Calculated properties

According to r2SCAN, Sn2CoSr2O7 (space group #113) has a magnetic moment of 0.00 μ_B/atom.
At the PBE+U level, VK8O6 (space group #36) shows a magnetic moment of 0.07 μ_B/atom.
According to PBE, monoclinic Cr3Se4 (uniaxial strain ε = +1% along [010]) has a magnetic moment of 1.43 μ_B/atom.
At the LDA level, Pd5Co4Fe3 (space group #47) (cell parameters taken from Fe3Co4Ni5) shows a magnetic moment of 1.34 μ_B/atom.